{"formula": "CsHgScTe3", "sg": "Cmcm", "xc": "r2SCAN", "magnetic moment per atom [Bohr magnetons per atom]": 0.00}
{"formula": "YBi3O6", "sg": "Ia-3", "xc": "r2SCAN", "magnetic moment per atom [Bohr magnetons per atom]": 0.00}
{"formula": "TaBe", "sg": "Cmcm", "xc": "r2SCAN", "magnetic moment per atom [Bohr magnetons per atom]": 0.00}
{"formula": "Gd7LuNi8O16", "sg": "P-1", "xc": "HSE06", "magnetic moment per atom [Bohr magnetons per atom]": 0.28}
{"formula": "NaV3O7", "sg": "Pmmn", "xc": "r2SCAN", "remark": "the magnetic order is undecided", "magnetic moment per atom [Bohr magnetons per atom]": 0.18}
{"formula": "BaSr2O3", "sg": "P-3m1", "xc": "PBE0", "magnetic moment per atom [Bohr magnetons per atom]": 0.00}
{"formula": "Sc6AsS3", "sg": "C2/m", "xc": "r2SCAN", "magnetic moment per atom [Bohr magnetons per atom]": 0.00}
{"formula": "SrLa8Ir5", "sg": "C2/m", "xc": "r2SCAN", "magnetic moment per atom [Bohr magnetons per atom]": 0.00}
{"formula": "CaNdBi", "sg": "I4/mmm", "xc": "r²SCAN+rVV10", "remark": "4f moments left out; the magnetic order is undecided", "magnetic moment per atom [Bohr magnetons per atom]": 0.14}
{"formula": "BeO", "sg": "Pm-3n", "xc": "r²SCAN+rVV10", "magnetic moment per atom [Bohr magnetons per atom]": 0.00}
{"formula": "Cr4Al", "sg": "I4/m", "xc": "r2SCAN", "magnetic moment per atom [Bohr magnetons per atom]": 0.00}
{"formula": "Al4SnO7", "sg": "Pmn2_1", "xc": "r²SCAN+rVV10", "magnetic moment per atom [Bohr magnetons per atom]": 0.00}
{"formula": "CS2", "sg": "Cmce", "xc": "r²SCAN+rVV10", "magnetic moment per atom [Bohr magnetons per atom]": 0.00}
{"formula": "Co2SiO4", "sg": "Pnma", "xc": "r2SCAN", "remark": "the magnetic order is undecided", "magnetic moment per atom [Bohr magnetons per atom]": 0.00}
{"formula": "Tl2Cu2GeSe4", "sg": "Ibam", "xc": "r²SCAN+rVV10", "magnetic moment per atom [Bohr magnetons per atom]": 0.00}
{"formula": "Ba3V2O7", "sg": "I4/mmm", "xc": "HSE06", "magnetic moment per atom [Bohr magnetons per atom]": 0.00}
{"formula": "MgZnS2", "sg": "P-4m2", "xc": "r²SCAN+rVV10", "magnetic moment per atom [Bohr magnetons per atom]": 0.00}
{"formula": "MgHgZn2Se4", "sg": "I-4", "xc": "HSE06+D3", "magnetic moment per atom [Bohr magnetons per atom]": 0.00}
{"formula": "ZrTiTe4", "sg": "P2/m", "xc": "vdW-DF3-opt2", "magnetic moment per atom [Bohr magnetons per atom]": 0.00}
{"formula": "La3Pd4Sb4", "sg": "Immm", "xc": "r2SCAN", "magnetic moment per atom [Bohr magnetons per atom]": 0.00}
{"formula": "ZnZrNb2O8", "sg": "C2/c", "xc": "r2SCAN", "magnetic moment per atom [Bohr magnetons per atom]": 0.00}
{"formula": "Li2Ta4O11", "sg": "R-3c", "xc": "HSE06", "magnetic moment per atom [Bohr magnetons per atom]": 0.00}
{"formula": "As4Se3", "sg": "Pnma", "xc": "r²SCAN+rVV10", "magnetic moment per atom [Bohr magnetons per atom]": 0.00}
{"formula": "ZnRe2O8", "sg": "P-3m1", "xc": "rev-vdW-DF2", "magnetic moment per atom [Bohr magnetons per atom]": 0.00}
{"formula": "NaFeTi3O8", "sg": "Cm", "xc": "r²SCAN+U", "magnetic moment per atom [Bohr magnetons per atom]": 0.00}
{"formula": "SrRhAl4Si2", "sg": "P4/mmm", "xc": "r2SCAN", "magnetic moment per atom [Bohr magnetons per atom]": 0.00}
{"formula": "NbBe", "sg": "Pm-3m", "xc": "r²SCAN+rVV10", "magnetic moment per atom [Bohr magnetons per atom]": 0.00}
{"formula": "LiAg2PS4", "sg": "I-42m", "xc": "r2SCAN", "magnetic moment per atom [Bohr magnetons per atom]": 0.00}
{"formula": "Sc4InN3", "sg": "P6_3/mmc", "xc": "r2SCAN", "magnetic moment per atom [Bohr magnetons per atom]": 0.00}
{"formula": "Be8SnSi7As4P12", "sg": "P1", "xc": "HSE06", "magnetic moment per atom [Bohr magnetons per atom]": 0.00}
{"formula": "Ca8CoMn8Si7O32", "sg": "Cm", "xc": "r²SCAN+U", "remark": "the magnetic order is undecided", "magnetic moment per atom [Bohr magnetons per atom]": 0.27}
{"formula": "scheelite-type CaZnF4", "xc": "HSEsol", "magnetic moment per atom [Bohr magnetons per atom]": 0.00}